Computed values

CaGa2Br4 (C2/m) | r2SCAN+rVV10 | average net Bader charge per Ca atom: 1.56 e | average net Bader charge per Ga atom: 0.65 e | average net Bader charge per Br atom: -0.72 e
monoclinic TeCl$_4$ (tellurium tetrachloride) (C2/c) | r2SCAN+rVV10 | average net Bader charge per Te atom: 1.86 e | average net Bader charge per Cl atom: -0.46 e
monoclinic C$_3$H$_2$Cl$_3$N$_3$ (P2$_1$/c) | r2SCAN+rVV10 | average net Bader charge per C atom: 1.18 e | average net Bader charge per H atom: 0.51 e | average net Bader charge per N atom: -1.38 e | average net Bader charge per Cl atom: -0.14 e
V7Sn (I4/mmm) | r²SCAN | average net Bader charge per V atom: 0.16 e | average net Bader charge per Sn atom: -1.13 e
triclinic NaCoCO$_7$S (P1) | r2SCAN+U | average net Bader charge per Na atom: 0.91 e | average net Bader charge per Co atom: 1.68 e | average net Bader charge per C atom: 2.38 e | average net Bader charge per S atom: 4.10 e | average net Bader charge per O atom: -1.30 e
cubic Al$_2$RuNi (Fm-3m) | r²SCAN | average net Bader charge per Ni atom: -1.21 e | average net Bader charge per Ru atom: -2.83 e | average net Bader charge per Al atom: 2.02 e
monoclinic Zn$_6$Eu$_{11}$As$_{12}$ (C2/m) | r2SCAN+rVV10 | average net Bader charge per Eu atom: 1.33 e | average net Bader charge per Zn atom: 0.31 e | average net Bader charge per As atom: -1.38 e
MgFeRh2 (Fm-3m) | r²SCAN | average net Bader charge per Mg atom: 1.59 e | average net Bader charge per Fe atom: 0.59 e | average net Bader charge per Rh atom: -1.09 e
rhombohedral In$_5$MnBr$_8$ (R3m) | r2SCAN+U+rVV10 | average net Bader charge per Mn atom: 1.30 e | average net Bader charge per In atom: 0.81 e | average net Bader charge per Br atom: -0.67 e
Co5Rh (Amm2) | r²SCAN | average net Bader charge per Co atom: 0.09 e | average net Bader charge per Rh atom: -0.45 e
tetragonal AgPd$_2$Y (P4/mmm) | r²SCAN | average net Bader charge per Y atom: 1.74 e | average net Bader charge per Pd atom: -0.71 e | average net Bader charge per Ag atom: -0.32 e
tetragonal GaPdCu$_2$ (P4/mmm) | r²SCAN | average net Bader charge per Cu atom: 0.05 e | average net Bader charge per Pd atom: -0.54 e | average net Bader charge per Ga atom: 0.45 e
tetragonal Zn$_2$Au$_2$Ca (I4/mmm) | r²SCAN | average net Bader charge per Ca atom: 1.49 e | average net Bader charge per Au atom: -0.93 e | average net Bader charge per Zn atom: 0.18 e
monoclinic Ba$_3$OS$_2$ (C2/c) | r2SCAN+rVV10 | average net Bader charge per Ba atom: 1.46 e | average net Bader charge per O atom: -1.44 e | average net Bader charge per S atom: -1.47 e
trigonal CrMnLaO$_6$ (P-31c) | r2SCAN+U | average net Bader charge per La atom: 2.31 e | average net Bader charge per Mn atom: 2.03 e | average net Bader charge per Cr atom: 2.20 e | average net Bader charge per O atom: -1.09 e
Ni3Pd (I4/mmm) | r²SCAN | average net Bader charge per Ni atom: 0.13 e | average net Bader charge per Pd atom: -0.39 e